First-principles data

Task: estimate the DFT-PBE result for FeCr$_{2}$S$_{2}$Se$_{2}$ (space group No. 12) (biaxial ε$_{∥}$ = +1.6%, (001) plane).
Answer: maximum first-shell Se–neighbour separation r$_{max}$ 2.544 Å and out-of-plane strain ε$_{⊥}$ for the (001) orientation -1.001 %